Simulation summary

According to v2-sregTM, AlFe2Zr2 (Immm) (+3% uniaxial strain along [100], other dimensions held) has a DOS within ~0.2 eV of E_F of 0.706 states/eV per atom. According to GFN1-xTB (tight binding), CSi7 (P-4m2) (-1.6% biaxial strain in the (110) plane) has a DOS within ~0.2 eV of E_F of 0.036 states/eV per atom, a strain-induced change in total energy of 4.676 meV atom⁻¹ and a mean biaxial stress (tension positive) of -2.513 GPa. According to HISS+SOC, AsBaGeRh2 (I4mm) (-1.5% biaxial strain in the (001) plane) has a DOS within ~0.2 eV of E_F of 0.296 states/eV per atom, a strain-induced change in total energy of 5.326 meV atom⁻¹ and a mean biaxial stress (tension positive) of -2.849 GPa. At the PBEsol level, S3SeVW (P3m1) (+1.5% biaxial strain in the (0001) plane, other dimensions held) shows a DOS within ~0.2 eV of E_F of 0.336 states/eV per atom, a spin polarization ratio near the Fermi energy of -56.42 % and a highest spin magnetic moment among all atomic sites of 0.935 μ_B. According to BLYP, silver monoxide (P4_2/mmc) has a DOS within ~0.2 eV of E_F of 0.465 states/eV per atom and an avg. Fermi velocity v_F of 3.405 10⁵ m/s. At the MGGAC level, Ge2SeTe (I-42d) shows a DOS within ~0.2 eV of E_F of 0.412 states/eV per atom. At the PBEsol level, Ga2HfN2Ti3 (P3m1) shows a DOS within ~0.2 eV of E_F of 0.388 states/eV per atom, a Voigt–Reuss–Hill shear modulus of 114.9 GPa, a Hill-averaged Young's modulus of 281.1 GPa, a C11 of 316.1 GPa, a C12 of 89.69 GPa and a C13 of 103.5 GPa. According to r²SCAN, BaFe2NSi2 (I4/mmm) has a DOS within ~0.2 eV of E_F of 0.450 states/eV per atom, a spin polarization ratio near the Fermi energy of -29.62 % and a highest spin magnetic moment among all atomic sites of 2.218 μ_B. At the r²SCAN level, AgBaCaCd (Amm2) shows a DOS within ~0.2 eV of E_F of 0.737 states/eV per atom, an avg. Fermi velocity v_F of 4.097 10⁵ m/s, a Drude plasma energy ħω_p averaged over directions of 3.469 eV and an orientation-averaged ρλ product of 22.27 10⁻¹⁶ Ω m². According to HSE06, TaGeSi (C2/m) has a DOS within ~0.2 eV of E_F of 0.225 states/eV per atom. According to TM, PtPdAl2 (Fm-3m) has a DOS within ~0.2 eV of E_F of 0.326 states/eV per atom and an avg. Fermi velocity v_F of 9.772 10⁵ m/s. At the r²SCAN level, CoNiSi2Zr (I-4m2) (+2% uniaxial strain along [001]) shows a DOS within ~0.2 eV of E_F of 0.412 states/eV per atom, a spin polarization ratio near the Fermi energy of 6.55 %, a highest spin magnetic moment among all atomic sites of 0.955 μ_B, a strain-induced change in total energy of 3.758 meV atom⁻¹ and a σ_uniaxial (tensile > 0) of 4.344 GPa. According to PBEsol, NbTaCr (Imma) has a DOS within ~0.2 eV of E_F of 0.546 states/eV per atom, a Voigt–Reuss–Hill shear modulus of 77.88 GPa, a Hill-averaged Young's modulus of 208.3 GPa, an isotropic Poisson ratio (VRH) of 0.337, an isotropic aggregate V_P of 5.310 km/s and a polycrystalline transverse sound velocity of 2.631 km/s. At the r²SCAN level, Co4IrSc (F-43m) shows a DOS within ~0.2 eV of E_F of 0.787 states/eV per atom, a spin polarization ratio near the Fermi energy of -61.97 % and a highest spin magnetic moment among all atomic sites of 1.906 μ_B. At the HSE06 level, CaPt2Y (P4/mmm) (-0.75% uniaxial strain along [001]) shows a DOS within ~0.2 eV of E_F of 0.404 states/eV per atom, an avg. Fermi velocity v_F of 6.802 10⁵ m/s, a strain-induced change in total energy of 0.397 meV atom⁻¹ and a σ_uniaxial (tensile > 0) of -0.448 GPa. According to HSE06, YZn2 (P-62m) has a DOS within ~0.2 eV of E_F of 0.498 states/eV per atom. At the vdW-DF3-opt1 level, CHf2N2Ta (I4mm) shows a DOS within ~0.2 eV of E_F of 0.268 states/eV per atom. At the LDA level, CoFePbTa (F-43m) shows a DOS within ~0.2 eV of E_F of 0.370 states/eV per atom, an avg. Fermi velocity v_F of 2.546 10⁵ m/s, a spin polarization ratio near the Fermi energy of 52.37 % and a highest spin magnetic moment among all atomic sites of 1.091 μ_B. At the PBEsol+SOC level, Ga2Ge2Y (P-3m1) (on the lattice of YAl2Ge2) shows a DOS within ~0.2 eV of E_F of 0.357 states/eV per atom. According to MGGAC, Er2BiN2 (I4/mmm) has a DOS within ~0.2 eV of E_F of 1.978 states/eV per atom, a spin polarization ratio near the Fermi energy of -81.55 % and a highest spin magnetic moment among all atomic sites of 2.933 μ_B. According to LDA, AgAuMgTi (F-43m) has a DOS within ~0.2 eV of E_F of 0.606 states/eV per atom and an avg. Fermi velocity v_F of 3.697 10⁵ m/s. At the AM05 level, BaPdZnIn (R3m) shows a DOS within ~0.2 eV of E_F of 0.566 states/eV per atom and an avg. Fermi velocity v_F of 4.622 10⁵ m/s. At the r²SCAN+SOC level, N2Y (C2/c) (on the lattice of LaN2) shows a DOS within ~0.2 eV of E_F of 0.481 states/eV per atom. At the r²SCAN+D4 level, Al3In2N2Sb3 (R3m) shows a DOS within ~0.2 eV of E_F of 0.201 states/eV per atom. According to WC, IrPdTa6 (I4/mmm) has a DOS within ~0.2 eV of E_F of 0.892 states/eV per atom. At the r²SCAN+SOC level, wurtzite manganous oxide (P6_3mc) (remark: not the ground state) shows a DOS within ~0.2 eV of E_F of 0.045 states/eV per atom, a highest spin magnetic moment among all atomic sites of 4.495 μ_B and a maximum magnitude of the site-projected orbital moment of 0.002 μ_B. Experiment gives MnO (Fm-3m) an ordered moment of 4.79 μB (for Mn). According to HSE06, WSi2C3 (P3m1) has a DOS within ~0.2 eV of E_F of 0.189 states/eV per atom. At the LDA level, ScRh2CuB (P4/mmm) shows a DOS within ~0.2 eV of E_F of 0.326 states/eV per atom. At the AM05 level, La2Ag3Si (Pmm2) shows a DOS within ~0.2 eV of E_F of 0.668 states/eV per atom. According to PBEsol, InNiSn (P4/nmm) has a DOS within ~0.2 eV of E_F of 0.379 states/eV per atom, a Voigt–Reuss–Hill shear modulus of 43.08 GPa, a Hill-averaged Young's modulus of 111.2 GPa, a C11 of 144.4 GPa, a C12 of 64.39 GPa and a C13 of 46.03 GPa. According to AM05, PtZn2In (I-4m2) (on the lattice of PtAu2In) has a DOS within ~0.2 eV of E_F of 0.302 states/eV per atom and an avg. Fermi velocity v_F of 8.176 10⁵ m/s. At the HSE06 level, Ag3Ga (Pm-3m) (-1.6% biaxial strain in the (111) plane) shows a DOS within ~0.2 eV of E_F of 0.274 states/eV per atom, an avg. Fermi velocity v_F of 12.93 10⁵ m/s, a strain-induced change in total energy of 4.913 meV atom⁻¹ and a mean biaxial stress (tension positive) of -2.982 GPa.